Simulation summary

Compound & Functional & Result \\
\hline
Al substituting for Si in the amorphous Ti0.50(Si,Ge)0.50 film of a contact to Si0.5Ge0.5 (sample 4, site 8, 6 Ti and 2 Si neighbors) & PET-MAD (a learned potential, unrelaxed) & E_seg relative to the bulk 0.032 eV \\
C for Si in plane 1 (site 1, with 2 Ti and 5 Si as neighbours) at a contact of amorphous Ti0.50Si0.50 on Si, sample 17 & PET-MAD (a learned potential, unrelaxed) & E_seg relative to the bulk 0.341 eV \\
B substituting for Ge in the film of an amorphous Ti0.33(Si,Ge)0.67 contact on Si0.5Ge0.5 (site 1, 1 Ti and 4 Ge neighbors, sample 2) & HSE06 + SOC (our DFT code) & E_seg relative to the bulk -0.0139 eV; change in n-type Schottky barrier height 0.120 eV \\
Sb substituting for Si in atomic plane 5 of the interface between amorphous Ti0.50(Si,Ge)0.50 and Si0.5Ge0.5 (site 1, coordinated by 1 Ge and 3 Si, sample 4) & r2SCAN (VASP, relaxed) & E_seg relative to the bulk -0.338 eV; change in n-type Schottky barrier height -0.702 eV; ΔV on dopant incorporation 12.5 Å^3 \\
Se-on-Si substitution with 7 Ti and 2 Si neighbours in the film of the a-Ti0.50Si0.50-on-Si contact (site 10, sample 22) & PET-MAD (a learned potential, unrelaxed) & E_seg relative to the bulk -1.58 eV \\
B-on-Si defect in atomic layer 3 (site 1, next to 4 Si atoms) of the Si/amorphous Ti0.33Si0.67 junction, sample 4 & HSE06 + SOC & E_seg relative to the bulk -0.624 eV; change in n-type Schottky barrier height 0.791 eV \\
In substituting for Si in atomic plane 3 of the interface between amorphous Ni0.50(Si,Ge)0.50 and Si0.5Ge0.5 (site 1, coordinated by 1 Ge and 3 Si, sample 3) & r2SCAN (VASP, relaxed, spin orbit: False) & E_seg relative to the bulk -0.177 eV; change in n-type Schottky barrier height 0.269 eV; ΔV on dopant incorporation 7.43 Å^3 \\
P for Si in plane 3 (site 1, with 4 Si as neighbours) at a contact of amorphous Ti0.33Si0.67 on Si, sample 4 & r2SCAN (VASP, relaxed, k points: 4) & E_seg relative to the bulk -0.629 eV; change in n-type Schottky barrier height -0.710 eV; ΔV on dopant incorporation -3.34 Å^3 \\
As substituting for Si in atomic plane 2 of the interface between amorphous Ti0.50(Si,Ge)0.50 and Si0.5Ge0.5 (site 1, coordinated by 1 Ge and 3 Si, sample 1) & r2SCAN (VASP, relaxed) & E_seg relative to the bulk -0.586 eV; change in n-type Schottky barrier height -0.322 eV; ΔV on dopant incorporation 4.10 Å^3 \\
Ga-for-Ge substitution at plane 3, site 5 (2 Ge + 2 Si coordination) in wide sample 7 of the a-Ti0.50(Si,Ge)0.50-on-Si0.5Ge0.5 contact & r2SCAN (VASP, relaxed) & E_seg relative to the bulk -0.204 eV; change in n-type Schottky barrier height 0.199 eV; ΔV on dopant incorporation -1.26 Å^3 \\
substitutional Se on Ge site 6 (2 Ti, 1 Ge and 2 Si neighbors) in plane 1 of the amorphous Ti0.50(Si,Ge)0.50/Si0.5Ge0.5 contact (wide sample 1) & PET-MAD (a learned potential, unrelaxed) & E_seg relative to the bulk -1.37 eV \\
In-on-Si defect in atomic layer 4 (site 2, next to 4 Si atoms) of the Si/amorphous Ti0.50Si0.50 junction, sample 3 & HSE06 + SOC & E_seg relative to the bulk -1.01 eV; change in n-type Schottky barrier height 0.640 eV \\